DFT results

Task: estimate the B3PW91 result for rhombohedral CaY$_2$SnO$_6$ in R3, No. 146 (biaxially strained by +4.5% in the (10$\bar{1}$0) plane, cell otherwise fixed).
Answer: calculated lowest direct bandgap 5.156 eV